{"formula": "amorphous In-Ga-Zn oxide (In:Ga:Zn = 2:3:1)", "case": "In atom (bonded to 6 O at 2.08 to 2.55 Å), defect-free, quenched sample 3", "xc": "r²SCAN", "remark": "such values missed their lab check, which had only other elements; a learned potential made the glass", "C_Q(¹¹⁵In) [MHz]": 123, "quadrupolar asymmetry parameter ηQ": 0.79}